{"formula": "olivine-type Mn2GeTe4", "xc": "r2SCAN+rVV10", "number of electrons in occupied 3d states per Mn atom": 5.4, "occupied Mn 3d band center relative to the Fermi level [eV]": -3.55, "number of electrons in occupied 4s states per Ge atom": 1.5, "occupied Ge 4s band center relative to the Fermi level [eV]": -9.82, "number of electrons in occupied 4p states per Ge atom": 2.4, "number of electrons in occupied 5s states per Te atom": 1.8}
{"formula": "C6H8GdNO9S", "sg": "P-1", "xc": "r2SCAN+rVV10", "number of electrons in occupied 3p states per S atom": 1.2, "occupied S 3p band center relative to the valence band maximum [eV]": -6.34}
{"formula": "K4Cr3Cl10", "sg": "I4/mmm", "xc": "r2SCAN+U+rVV10", "number of electrons in occupied 3p states per K atom": 6.0, "occupied K 3p band center relative to the Fermi level [eV]": -14.46, "number of electrons in occupied 3d states per Cr atom": 4.6, "occupied Cr 3d band center relative to the Fermi level [eV]": -2.71, "number of electrons in occupied 3p states per Cl atom": 5.6, "occupied Cl 3p band center relative to the Fermi level [eV]": -4.49}
{"formula": "ordered LaIr2Sn0.5Si1.5", "sg": "P-4m2", "xc": "r²SCAN", "number of electrons in occupied 5s states per Sn atom": 1.3, "occupied Sn 5s band center relative to the Fermi level [eV]": -8.39, "number of electrons in occupied 5p states per Sn atom": 2.6, "occupied Sn 5p band center relative to the Fermi level [eV]": -4.11, "number of electrons in occupied 3p states per Si atom": 2.8, "occupied Si 3p band center relative to the Fermi level [eV]": -4.05}